First-principles data

Crystal; Space group; System; Theory; Computed electronic band gap [eV]
Pd₂ZrSr; #123; -1% biaxial strain in the (001) plane; HSE06; 0.00
PbCdSTe; R3m; -; evGW0@PBEsol; 1.45
ordered NbS₁.₂₅Se₀.₇₅; #8; -; r²SCAN+D3(BJ); 0.00
Mo₂Ge; #164; -; HSE06; 0.00